DFT results

amorphous mixed oxide of indium, gallium and zinc in the atomic proportions 1:2:1, In atom (bonded to 5 O; 3.73 Å from the defect) at an O vacancy holding two H (charge +2; as one H on metal and a hydroxyl; the missing O was bonded to 2 In, 1 Ga and 1 Zn; nearest metals Zn at 2.0 Å, In at 2.2 Å, In at 2.3 Å, Ga at 2.5 Å and In at 3.4 Å) by LAK on r2SCAN geometries (remark: such values missed their lab check, which had only other elements; a learned potential made the glass) → ¹¹⁵In nuclear quadrupole coupling constant (C_Q) 408 MHz
amorphous In-Ga oxide (In:Ga = 2:1), In atom (bonded to 6 O; 3.30 Å from the defect) at an O vacancy (charge +2; the missing O was bonded to 3 Ga; nearest metals Ga at 2.2 Å, Ga at 2.5 Å, Ga at 2.6 Å, Ga at 2.8 Å and Ga at 3.1 Å) by LAK on r2SCAN geometries (remark: such values missed their lab check, which had only other elements; a learned potential made the glass; the structure isn't a minimum in HSE06; the sign means little, as η is near 1) → ¹¹⁵In nuclear quadrupole coupling constant (C_Q) 155 MHz
amorphous mixed oxide of indium, gallium and zinc in the atomic proportions 2:3:1, In atom (bonded to 6 O; 3.12 Å from the defect) at an O vacancy holding two H (charge 0; as two H on metals; the missing O was bonded to 1 In and 2 Ga; nearest metals In at 1.9 Å, Ga at 2.0 Å, Ga at 2.5 Å, Ga at 3.2 Å and Ga at 3.6 Å) by r2SCAN (remark: such values missed their lab check, which had only other elements; a learned potential made the glass; includes a lasting rearrangement of the glass) → ¹¹⁵In nuclear quadrupole coupling constant (C_Q) -69 MHz, asymmetry η<sub>Q</sub> of the quadrupole coupling tensor 0.81
amorphous mixed oxide of indium, gallium and zinc in the atomic proportions 1:1:2, In atom (neighbours O at 2.07, 2.11, 2.19 and 2.26 Å; H at 1.80 and 2.44 Å; nearest metal Zn at 3.07 Å; 1.8 Å from the defect) at an O vacancy holding two H (charge 0; as two H on metals; the missing O was bonded to 1 In, 1 Ga and 2 Zn; nearest metals In at 2.1 Å, Zn at 2.1 Å, Zn at 2.1 Å, Ga at 2.5 Å and Zn at 3.4 Å) by r2SCAN (remark: such values missed their lab check, which had only other elements; a learned potential made the glass) → ¹¹⁵In nuclear quadrupole coupling constant (C_Q) -242 MHz, asymmetry η<sub>Q</sub> of the quadrupole coupling tensor 0.25